Simulation summary

At the GGA-PBEsol level, a (110)-oriented surface of SnSiGe2 in I-42d, no. 122 (4.1-Å-thick slab passivated with hydrogen) shows an ionization potential (IP) of 4.93 eV.
At the GGA-PBEsol level, a nanosheet of alpha-PbO in P4/nmm, no. 129 (1 ML) shows an ionization potential (IP) of 4.47 eV.
At the B3LYP level, a (010)-oriented surface of Y2Sc3AlN6 in C2/m, no. 12 (t_film = 9.7 Å) shows an ionization potential (IP) of 3.40 eV.
According to PBE+D3(BJ), a (11-20)-oriented surface of CuPt-ordered InGaSb2 (t_film = 6.8 Å) has an ionization potential (IP) of 4.63 eV.
At the PBEsol+D3(BJ) level, a nanosheet of rhombohedral Bi2Te3 (2L) shows an ionization potential (IP) of 5.16 eV. Experiment gives Bi2Te3 (R-3m) an ionisation energy of 5.3 eV (photoemission threshold).
At the HSE level, a (110)-oriented surface of B1 AgCl (t_film = 15.4 Å) shows an ionization potential (IP) of 6.49 eV. Experimentally, AgCl (Fm-3m) has an ionisation energy of 6 eV (photoemission threshold).
According to GGA-PBEsol, a nanosheet of InTe has an ionization potential (IP) of 5.05 eV.
At the HSE level, a (11-20)-oriented surface of Al2PAs in R3m, no. 160 (t_film = 3.9 Å) shows an ionization potential (IP) of 6.31 eV.